[rev-vdW-DF2] reaction Hf(N(CH3)2)3(NH3)(Cp)* → Hf(N(CH3)2)3(NH2)(Cp)* + H* on Hf/N-terminated HfN(100) (remark: a much lower path may exist): length of the breaking N-H bond in the transition state = 1.25 Å, modulus of the imaginary harmonic frequency of the transition structure on a rigid slab = 1086 cm^-1, net Bader charge of the adsorbate at the transition state = -0.41 e, zero-point energy contribution to the forward activation barrier = -0.13 eV